Simulation summary

PBEsol gives In₃AlP₂AsSb (P1) (under uniaxial strain of +2% in the [010] direction, other dimensions fixed) an energy relative to the unstrained cell of 2.883 meV/atom and a uniaxial stress, positive in tension of 1.718 GPa.